Computed values

Q: What does r²SCAN on HSE06 geometries give for the Ga<sub>Sn</sub>–Ta<sub>Sn</sub> complex in rutile SnO<sub>2</sub> (charge +1, spin 1/2, about Cs symmetry, nucleus: Sn with 6 O at 2.03 to 2.21 Å, 2.21 Å from the atom with the most spin) (remark: the isotropic part lacks core polarization)?
A: The isotropic component of the tin-119 hyperfine tensor is 114 MHz and the anisotropic ¹¹⁹Sn hyperfine coupling constant b (A∥ = a + 2b) is 5.60 MHz.